compound  symmetry  case  method  result
TiS₂ (titanium disulphide)  C2/m  -  r2SCAN+rVV10  net magnetization 0.00 μ_B/atom
Zr₄O₆(OH)₄·H₂O  C2/c  -  hybrid DFT (HSE06)  calculated bandgap energy 5.51 eV
(H₃O)UO₂(HSeO₃)(SeO₄)  P2₁/c  -  r2SCAN+D4  bulk elastic modulus 19 GPa
defect chalcopyrite zinc gallium sulfide  -  -  DD-r2SCANH with spin-orbit coupling  DD-r²SCANH Eg(min. direct) − Eg(fundamental) 0.00 eV
NiHfF₇  P2₁  -  r2SCAN+rVV10  maximum atomic magnetic moment μ_max 0.87 μ_B; saturation magnetic polarisation Js 0.11 T
SrLa₈Zr₇N₁₆  P1̄  (23̄1)-oriented surface  DFT (r2SCAN)  surface formation energy 0.87 J/m²
Ag₁₆PbMg₈Si₇Se₃₂  P4̄2m  -  HSEsol  formation enthalpy -0.60 eV/atom
SnPO4  C2/m  -  hybrid DFT (HSE06)  average volume per atom 13.6 Å³/atom
Ba₆Mo₅O₂₀(AsO₄)  P1̄  -  r2SCAN+U  bulk elastic modulus 63 GPa
Mo₄C₃  P6₃/mmc  no spin  DFT (r2SCAN)  formation enthalpy -0.06 eV/atom
WCo₃Ni₂  P6̄2m  (0001)-oriented surface, slab: large  DFT (r2SCAN)  ΔE_H₂O* (r2SCAN) -0.94 eV; ΔE_NH₃* (r2SCAN) -1.41 eV; E_ads(H₂O) − E_ads(NH₃) (r2SCAN) 0.47 eV
RbW₃O₇F₅  C2/m  -  r2SCAN+rVV10  average volume per atom 14.6 Å³/atom
PtTlPb  F-43m  -  r2SCAN+rVV10  modulus of elasticity in shear 23 GPa; Young modulus 63 GPa
Hf2SnV5S12  P-1  -  DFT (r2SCAN)  average volume per atom 20.4 Å³/atom
GaAlSb2  P-4m2  (113) surface  r2SCAN+rVV10  surface formation energy 0.82 J/m²
FeAlVO₄  Imma  -  hybrid DFT (HSE06)  calculated bandgap energy 1.14 eV
Co3Ga4  Amm2  no spin  DFT (r2SCAN)  formation enthalpy -0.13 eV/atom
ThRu₂Ge₂  I4/mmm  (001)-oriented surface  DFT (r2SCAN)  surface formation energy 1.34 J/m²
ZnMnN₂  P3m1  -  DFT (r2SCAN)  modulus of elasticity in shear 104 GPa; Young modulus 269 GPa
RaSmCdPSe2  Pnma  -  r2SCAN+rVV10  minimum site-exchange energy of two unlike atoms 1.17 eV
ScAl₉N₁₀  P3m1  neutral N vacancy  DFT (r2SCAN)  net magnetic moment of the vacancy supercell relative to the pristine supercell 1 μ_B
Ca2AcPI4  P3m1  -  HSEsol  formation enthalpy -1.74 eV/atom
CsYSc₄Zr₂N₈  P6₃/mmc  -  DFT (r2SCAN)  calculated smallest direct band-gap energy Eg,dir 1.58 eV
Li₄AuTa₇O₂₂  R3̄  -  r2SCANh  net magnetization 0.00 μ_B/atom